DFT results

Calculations on ZnInGe3 (Cm) with PET-OMAD-S (machine-learned potential) yield a ΔHf of 0.1 eV atom⁻¹.

Calculations on Ru5 Ta1 (Cmmm, No. 65) with r²SCAN+rVV10 yield a ΔHf of -0.1 eV atom⁻¹.

Calculations on C4 Si1 Ta2 V1 (P3m1, No. 156) with r2SCAN meta-GGA yield a ΔHf of -0.1 eV atom⁻¹.

With AM05, we obtain for Al1 Co2 La2 Si1 (P4mm, No. 99) a ΔHf of -0.5 eV atom⁻¹.

Calculations on Mg2Hg4TeSe5 (Cm) with PET-OMat-S (machine-learned potential) yield a ΔHf of -0.5 eV atom⁻¹.

Calculations on Au1 Mo1 Zr2 (Fm3̄m, No. 225) with DFT (PBEsol) yield a ΔHf of -0.3 eV atom⁻¹.

Calculations on Al1 Hg1 In1 Te4 (I4̄, No. 82) with SCAN (remark: doubtful: it includes the strain energy of another functional's geometry) yield a ΔHf of -0.4 eV atom⁻¹.

Calculations on BeCd4STe4 (Imm2) with N12 yield a ΔHf of -0.3 eV atom⁻¹.

With MS2, we obtain for Br1 Cu2 I1 (P4₂cm, No. 101) (remark: doubtful: it includes the strain energy of another functional's geometry) a ΔHf of -0.1 eV atom⁻¹.

With DFT-LDA, we obtain for Ga2 Sn1 Sr1 Zn1 (Imm2, No. 44) a ΔHf of -0.4 eV atom⁻¹.

Calculations on MgScAu2 (Fm-3m) with SOGGA yield a ΔHf of -0.7 eV atom⁻¹.

Calculations on CsMg2Cd2As3 (Pmmm) with r²SCAN+D4 (remark: doubtful: it includes the strain energy of another functional's geometry) yield a ΔHf of -0.6 eV atom⁻¹.

Calculations on Ba1 Sr1 Te4 Ti1 (P2₁/m, No. 11) with HSE06 hybrid DFT yield a ΔHf of -1.4 eV atom⁻¹.

Calculations on Ga2 N4 Si1 Zn1 (I4̄2m, No. 121) with DFT (PBEsol) yield a ΔHf of -0.7 eV atom⁻¹.

With r2SCAN meta-GGA, we obtain for Cd2 Se5 Sn2 Zn1 (R3m, No. 160) a ΔHf of -0.5 eV atom⁻¹.

With GAM, we obtain for As1 Nb3 P2 (Fdd2, No. 43) a ΔHf of -0.5 eV atom⁻¹.